ordered VGe<sub>0.75</sub>Sn<sub>0.25</sub> (R3m)
functional: PET-OMat-S (machine-learned potential)
volume per atom: 18.6 Å³ per atom

Sc2InTe (R3m)
functional: HSE06
computed energy gap: 0.00 eV